- glassy InGaZnO4, In atom (neighbours O at 2.10, 2.10, 2.16, 2.17, 2.21 and 2.45 Å; nearest metal Ga at 3.06 Å; 5.3 Å from the defect) at an O vacancy holding one H (charge 0; as H on metal; the missing O was bonded to 2 In, 1 Ga and 1 Zn; nearest metals In at 1.9 Å, In at 2.1 Å, Zn at 2.2 Å, Ga at 3.3 Å and Ga at 3.4 Å): LAK on r2SCAN geometries (remark: a learned potential made the glass; it may ionize in a larger cell; this form is never the stable one in HSE06) integrated s spin density within the atom's PAW sphere 0.004 electrons, p component of the local spin magnetization in the PAW sphere 0.001 electrons, d-projected spin population within the atomic PAW sphere 0.001 electrons